With r2SCAN+rVV10, we obtain for RbMn4AsTe3 in Amm2 a maximum local magnetic moment of 4.04 μ_B, a saturation magnetization of 0.00 T and an E(lowest non-FM order) − E(FM) of -382 meV per magnetic atom. With PBE, we obtain for InBaCsTe$_{3}$ in Cmcm, No. 63 an E$_{form}$ of -1.1 eV/atom. Calculations on VLaO$_{3}$ in Pnma, No. 62 with PBE yield an E$_{form}$ of -2.9 eV/atom. Calculations on Tc$_{2}$W$_{2}$Pb$_{3}$O$_{13}$ in Fmm2, No. 42 with r2SCAN+U yield a mass density of 9.06 g/cm³, an energy relative to competing phases of 110 meV per atom and a total density of states (TDOS) at E$_{F}$ of 0.09 per eV per atom. With r2SCAN, we obtain for AlCuHf in Cmcm, No. 63 an E$_{form}$ of -0.4 eV/atom. With r2SCAN, we obtain for LiZnP in F-43m a mass density of 3.69 g/cm³ and an energy relative to competing phases of -132 meV per atom. With GW (G₀W₀@r2SCAN), we obtain for AgYTl$_{2}$Te$_{3}$ in P2$_{1}$/m, No. 11 (start: r²SCAN) a computed bandgap of 1.4 eV. With r2SCAN, we obtain for BiRbF$_{4}$ in P4/mmm, No. 123 a modulus of elasticity in shear of 28 GPa and an elastic modulus (E) of 74 GPa.